Calculated properties

Task: estimate the HSE03 result for Sn2S3Te [R-3m] (ε_[11-20] = +1%, uniaxial).
Answer: theoretical band gap 0.44 eV

Q: What does HSE06@PBE give for PbGe2SeTe2 [P3m1]?
A: The theoretical band gap is 0.80 eV.

Task: estimate the DFT-HSE06 result for a sheet of SnAs2Se2Te2.
Answer: theoretical band gap 0.56 eV

Q: What does HSE06@PBE give for cubic CsPbI3 (under 3 GPa)?
A: The theoretical band gap is 1.26 eV.

Task: estimate the r2SCAN0 result for dolomite-type BaB2TiO6 (ε_[0001] = +3%, uniaxial).
Answer: theoretical band gap 5.47 eV

Task: estimate the DFT-PBEsol result for LaYAl2O6 [P4/mmm] (at 1.5 GPa).
Answer: theoretical band gap 3.10 eV

Q: What does DFT-PBE give for ZnSnN2 [P3m1] (on the lattice of ZnGeN2)?
A: The theoretical band gap is 0.00 eV.

Task: estimate the DFT-r2SCAN result for CuAgCr2Ti2S8 [Imm2] (ε_[100] = +1%, uniaxial) (remark: doubtful: the gap is so narrow that the bands may be crossed or inverted).
Answer: theoretical band gap 0.02 eV

Q: What does r2SCAN+rVV10 give for Be3HgO4 [I-42m]?
A: The theoretical band gap is 2.05 eV.

Q: What does optB86b-vdW give for SnReS3Se [P3m1] ([0001] axis strained by +2.4%, remaining dimensions unchanged)?
A: The theoretical band gap is 0.00 eV.

Q: What does PBE+D3 give for Li2Sn2C3 [R3m] (biaxially strained by -0.8% in the (0001) plane)?
A: The theoretical band gap is 0.00 eV.

Q: What does rSCAN give for Sr2NF [R-3m]?
A: The theoretical band gap is 1.79 eV.

Task: estimate the DFT-r2SCAN result for Al8O8TeSe3 [C2/m] (under 2.5 GPa).
Answer: theoretical band gap 0.34 eV

Task: estimate the HSE06+D3(BJ)-ATM result for GeSi4C5 [R3m].
Answer: theoretical band gap 2.03 eV

Q: What does DFT-HSE06 give for W2SSe3 [P3m1]?
A: The theoretical band gap is 1.34 eV.

Task: estimate the HSE06@PBE result for AlGaB4N6 [Pm] (biaxially strained by -2% in the (001) plane).
Answer: theoretical band gap 3.86 eV